DFT results

## Mg2HgZn2Te5 (space group Imm2), (100) surface, 6.7 Å film
SOGGA results
ionisation energy: 5.27 eV

## perovskite CaHfS<sub>3</sub>, (100) surface, 3.5 Å thick layer
DFT-r2SCAN results
ionisation energy: 5.44 eV

## Zr<sub>2</sub>Pt<sub>3</sub>Se<sub>10</sub> (space group C2/m), free-standing 2D crystal, 1 monolayer
HSE06+D3(BJ) results
ionisation energy: 5.75 eV

## In4AlN2As3 (space group R3m), (11-20) surface, 5.9 Å film
DFT-HSE06 results
ionisation energy: 5.42 eV

## Sn<sub>2</sub>PtS<sub>6</sub> (space group C2/m), free-standing 2D crystal, 2-layer stack
HSE12s results
ionisation energy: 7.07 eV

## SiSe (space group Cmc21), sheet, 1 layer
DFT (LDA) results
ionisation energy: 4.72 eV

## InGaSeTe, sheet
DFT (LDA) results
remark: doubtful
ionisation energy: 5.55 eV

## MnOF2 (space group P21/c), (010) surface, 12.3 Å film
DFT-r2SCAN results
ionisation energy: 6.29 eV

## SrBiSe<sub>2</sub>F (space group P4/nmm), free-standing 2D crystal, 1 monolayer
vdW-DF-C09 results
ionisation energy: 5.40 eV

## Cs<sub>4</sub>RbCuSb<sub>2</sub> (space group R-3m), (11-20) surface, 12.7 Å thick layer
HSE12 results
ionisation energy: 2.32 eV

## LuAgTe<sub>2</sub> (space group P-42<sub>1</sub>m), (100) surface, 10.3 Å thick layer
DFT-r2SCAN results
ionisation energy: 5.53 eV

## Pb<sub>3</sub>CdS<sub>4</sub> (space group Imm2), (100) surface, 8.1 Å thick layer
DFT-HSE06 results
ionisation energy: 5.29 eV

## SrCaO4 (space group C2/m), (010) surface, 9.5 Å film
DFT-HSE06 results
ionisation energy: 4.58 eV

## ordered CdS<sub>0.5</sub>Se<sub>0.5</sub> (space group I-42d), (110) surface, 6.3 Å thick layer
HISS results
ionisation energy: 6.61 eV

## ordered Mg<sub>0.5</sub>Zn<sub>0.5</sub>Te, (110) thin film, thickness ≈ 11 Å, Se substituted for the outermost Te
DFT-PBEsol results
ionisation energy: 5.54 eV

## Sn<sub>3</sub>As<sub>2</sub>S<sub>6</sub> (space group P-3), (10-11) surface, 8.8 Å thick layer
DFT-HSE06 results
ionisation energy: 5.10 eV